Calculated properties

According to DFT (r2SCAN), planar-constrained hexagonal h-Al0.67Sc0.33N with 2.08% of the cations replaced by Zn and 2.08% by Si (cell and ions relaxed to zero stress, single Al30Sc16SiZnN48 SQS cell) (remark: not checked against measurements) has a relative energy (wurtzite phase = 0) of 91.1 meV per formula unit. According to PBE0-D3(BJ)//ωB97X-D3(BJ), the gas-phase ligand exchange Ru(CH3)Cp(CO)2 + GeH4 → RuHCp(CO)2 + GeH3CH3 (remark: not checked against measurements; part of the path wasn't followed, so the barrier may be higher; a far lower saddle may exist) has an enthalpy of the singlet transition state for step 1 of 2 relative to the separated reactants at 298 K of 177.0 kJ/mol. At the PBE0-D3(BJ)//ωB97X-D3(BJ) level, the gas-phase ligand exchange Ti(CH3)2Cp2 + AlCl3 → Ti(CH3)2CpCl + AlCpCl2 (remark: not checked against measurements; a lower saddle may exist) shows an enthalpy of the singlet transition state for step 2 of 2 relative to the separated reactants at 298 K of 8.8 kJ/mol. At the r²SCAN+rVV10 level, the band of the O-H stretch of OH bonded to Si (one mode per cell) at the reacting site after the step O-H* + HfCl4 → O-HfCl3* + HCl on α-quartz SiO2(10-10) with 7.6 vicinal silanols per nm² (1.3 nm² cell) (remark: not checked against measurements; the product may have lower forms) shows an infrared intensity I⊥ (per cell, field perpendicular to the surface plane) of 43 km/mol. According to PBEsol ΔSCF on r²SCAN+rVV10 geometries, a C atom (in C5H5; bonded to H and 2 C, and to Al of the surface) of the adsorbed product of the step RuCp2 → Ru(C5H5)* + C5H5* on pristine aluminum (111) substrate (adsorption density 0.91 nm⁻²) (remark: not checked against measurements; the product may have lower forms) has a work-function-corrected C 1s BE shift (adsorbate-free surface Φ added) relative to C bonded to H, 2 C and Ru in gas-phase Ru(C5H5)2 of -1.77 eV. According to harmonic transition-state theory on RPBE//rev-vdW-DF2, N2H4* → 2 NH2* on Cp-precovered Mo(321) (2.4 Cp/nm²) (surface cell area 1.67 nm²) (remark: the layer has a lower arrangement that the search missed) has a log10(kf/s⁻¹) at 200 °C of 9.5, a log10(kf/s⁻¹) at 300 °C of 10.2 and a log10(kf/s⁻¹) at 400 °C of 10.7. At the harmonic transition-state theory on r²SCAN+rVV10//rev-vdW-DF2 level, the surface step Mo(PF3)6* → Mo(PF3)5* + PF3* on Si-terminated tetragonal MoSi2(112) with a preadsorbed H coverage of 2.4 nm⁻² (surface cell area 1.65 nm²) (remark: the same calculation in rev-vdW-DF2 missed its lab check on clean surfaces' barriers; may be too fast, as any rise to the separated fragments isn't counted) shows a log10(kf/s⁻¹) at 200 °C of -1.4, a log10(kf/s⁻¹) at 300 °C of 1.2, a log10(kf/s⁻¹) at 400 °C of 3.0 and a base-10 logarithm of the reaction probability per incident gas molecule at 300 °C, if not blocked by the layer of -11.2. At the DFT (r2SCAN) level, an O atom (bonded to 3 Ga; 2.88 Å from the defect) at an O vacancy holding two H (charge +2; as one H on metal and a hydroxyl; the missing O was bonded to 2 Ga and 1 Zn; nearest metals Ga at 1.8 Å, Zn at 2.2 Å, Ga at 2.9 Å, Zn at 3.1 Å and Ga at 3.2 Å) in gallium zinc oxide (amorphous, 1 Ga per 1 Zn) (remark: such values missed their lab check; a learned potential made the glass) shows a C_Q(¹⁷O) of 5.57 MHz and a quadrupolar asymmetry parameter ηQ of 0.15. According to r²SCAN ΔSCF on r²SCAN+rVV10 geometries, a C atom (in C6H14O2Ti; bonded to 3 H and C; 3.6 Å above the adsorbate-free surface's top heavy atom; one of 2 alike) of the adsorbed product of the step O-H* + O-Ti(OiPr)3* → (O)2Ti(OiPr)2* + iPrOH (earlier: Ti(OiPr)4 binds at O-H and loses OiPr as iPrOH) on hydroxylated monoclinic HfO2(-111), with 2.3 terminal OH and 2.3 bridging OH per nm² (coverage 0.76 per nm²) (remark: its lab check passed, but had no case like this; the product may have lower forms) has a C 1s core-level binding energy (CLBE, from the surface's pre-adsorption vacuum level, aligned to one measured peak) of 290.00 eV. At the r²SCAN+rVV10 level, a surface Pd atom (bonded to 9 Pd, and to O of the adsorbate; level with the adsorbate-free surface's top heavy atom) beside intact adsorbed hexafluoroacetylacetone (enol) on pristine palladium (111) substrate (adsorption density 0.95 nm⁻²) shows a smallest bonded Pd–Pd distance of 2.70 Å, a longest Pd-Pd bond distance of 2.88 Å and a Pd–O bond length to the adsorbate of 2.15 Å. According to a mean-field microkinetic model on rev-vdW-DF2 (worse than guessing on published processes), thermal ALD of TiSi2 on Si-terminated C49-TiSi2(021) (axes a < c < b) from Ti(CH3)2Cp2, then Si2Cl6, then H2 (doses: 10 Pa for 2 s then 100 Pa for 10 s then 100 Pa for 10 s, with 5 s purges) (remark: this model missed its lab check; the model has no sink for the precursor's carbon, so any that stays limits growth; no growth of TiSi2, with solid TiC favoured; that may be false, as this functional puts deposition too far uphill) has a net growth per cycle (GPC) of Si at 100 °C of 0.00 atoms/nm², a net growth per cycle (GPC) of Ti at 100 °C of 0.00 atoms/nm², a net growth per cycle (GPC) of Si at 200 °C of 0.00 atoms/nm², a net growth per cycle (GPC) of Ti at 200 °C of 0.00 atoms/nm², a net growth per cycle (GPC) of Si at 300 °C of 0.00 atoms/nm² and a net growth per cycle (GPC) of Ti at 300 °C of 0.00 atoms/nm². At the CCSD(T)//ωB97X-D3(BJ) level, gaseous MoCl(NCMe)2 (name: bis(acetonitrile)chloromolybdenum) (remark: not checked against measurements; a large triples correction) shows an adiabatic ionization potential with rearrangement of the cation of 6.75 eV. At the r²SCAN+rVV10 level, the reaction Zr(CH3CN)* + CH3CN(g) → Zr(CH3CN)2* at a top Zr atom (originally bonded to 6 F; already out on the surface, 6.4 Å from its lattice site) on fluorine-terminated m-ZrO2(-111) with a F surface density of 18.0 nm⁻² (1.33 nm² cell of a rebuilt version of the surface) (remark: not checked against measurements; a state may be metastable; includes a rearrangement of the surface; the surface has many rebuilt forms, and lower ones may exist; the surface is metastable, as it has a lower form) shows a reaction energy ΔE for taking up the ligand of -1.46 eV. According to hybrid DFT (HSE06), interstitial Ti in Ga7AlAs8 in F-43m (an ordered alloy) has a d_min(Ti–Ga), q = +2 of 2.66 Å and a d_min(Ti–Ga), q = +1 of 2.62 Å. According to HISS, F occupying the oxygen site in amorphous 2:2:1 In-Ga-Zn oxide (for EF at the conduction band minimum and ½F2 and ½O2 reservoirs, at the oxygen site formerly bound to zinc at 1.98 and 1.99 Å and indium at 2.13 and 2.33 Å) (remark: a learned potential made the glass; not checked against measurements; one site in one model; includes a lasting rearrangement of the glass) has a formation energy in charge state +1 of -0.24 eV. At the hybrid DFT (HSE06) level, an Al atom (bonded to 1 O at 1.81 Å and 3 N at 1.89 to 1.91 Å; bonded to the added O; 1.7 Å into the Al0.25Ga0.75N from the interface at the N face (000-1) of Al0.25Ga0.75N) at an N dangling bond (backed by two Ga and one Al) with O in place of the N (charge 0; 1.2 Å into the Al0.25Ga0.75N from the interface at the N face (000-1) of Al0.25Ga0.75N) in a stack of Al0.25Ga0.75N(0001)–Al2O3 interface structure (remark: one small model of the interface; the glass has partly ordered) shows a ground-state Al partial charge from intrinsic atomic orbitals of 1.15 e. At the rev-vdW-DF2//r²SCAN+rVV10 level, the ligand transfer F* + Ga(CH3)3 → CH3* + GaF(CH3)2, which hands CH3 to a top In atom (originally bonded to 6 F) on (01-12) InF3 (1.17 nm² surface cell) (remark: not checked against measurements) shows an energy of the most strongly bound state found relative to the separated reactants of -1.92 eV and a ΔE (most strongly bound state found → separated products) of 1.91 eV. According to r²SCAN+rVV10//rev-vdW-DF2, CH3CHNCH3* on Al-terminated Ni2Al3(10-11) (remark: the same calculation in rev-vdW-DF2 missed its lab check) has an E_ads (negative if bound) of -2.42 eV and a ΔEf (vs. CH4(g), NH3(g), H2(g)) of 1.48 eV. At the r²SCAN+rVV10 level, rock-salt ZnO doped with 25 at.% Mn (cation basis) (cell and ions relaxed to zero stress, single Zn36Mn12O48 SQS cell) shows a unit-cell volume per cation site of 19.84 Å3 and a total spin magnetic moment per cell, from a ferromagnetic starting configuration of 60 μB. According to hybrid DFT (HSE06), Va_O in quartz-type GeO2 (net magnetization 0 μB (q = +2), 1 μB (q = +1)) (remark: one charge is never the lowest (negative U); one vibration describes it poorly; from an extrapolated curve; such barriers missed their lab check, and real ones can be far lower) has a classical electron capture barrier at charge +2 from the configuration coordinate diagram of 0.41 eV, an activation barrier for capture of an electron at charge +2, Marcus model of 0.06 eV and a Marcus barrier for hole capture in charge state +1 of 0.00 eV. At the PBEsol on rescaled r²SCAN geometries level, interstitial C in Ta2N in P-31m (another low site, C takes a site of N and pushes that atom out, C next to 6 Ta, host N displaced off the lattice sites, 0.04 Å from the nearest ideal N site) (remark: not checked against measurements; the lowest interstitial has a host atom off its site, which may take a high barrier to reach) shows a site energy relative to the r2SCAN minimum, C surrounded by 6 Ta with displaced host N, ZPE-uncorrected of 0.07 eV. According to rev-vdW-DF2, the band of the C-C stretch of CH bonded to two C and Pt (mixed with the bend of CH bonded to two C and Pt; the 2nd highest in wavenumber of 4 such; one mode per cell) at the reacting site after the step Pt(MeCp)Me3 → C9H15Pt* + H* (Pt(MeCp)Me3 dissociates at a C-H bond of the ring's methyl) on Ru(0001), with a quarter layer of O in hcp hollows (2×2) (1.0 nm² cell) (remark: not checked against measurements; the product may have lower forms) has an infrared intensity I⊥ (per cell, field perpendicular to the surface plane) of 1.4 km/mol. According to TASK, an O vacancy near the interface of orthorhombic Hf0.5Zr0.5O2(100) on amorphous Al2O3 (4.6 Å into the orthorhombic Hf0.5Zr0.5O2 from interface 2, at a site bonded to 1 Hf + 2 Zr) (remark: one site in one model; the same calculation in HSE06 missed its lab check) has an effective U for charge state +1 of 0.56 eV, an effective U for charge state 0 of 1.08 eV and an effective U for charge state -1 of -0.10 eV. At the HSE06 ΔSCF on r²SCAN+rVV10 geometries level, a surface O atom (bonded to 2 In, and to Si of the adsorbate; level with the adsorbate-free surface's top heavy atom) beside the adsorbed product of the step O-H* + SiH(NMe2)3 → O-SiH(NMe2)2* + HNMe2 on hydroxylated bixbyite In2O3(111), with 3.4 bridging OH per nm² (coverage 0.56 per nm²) (remark: its lab check passed, but had no case like this; the product may have lower forms) shows an O 1s core-level binding energy (CLBE, from the surface's pre-adsorption vacuum level, aligned to one measured peak) of 534.85 eV and a XPS chemical shift of O 1s from the substrate component of 1.02 eV.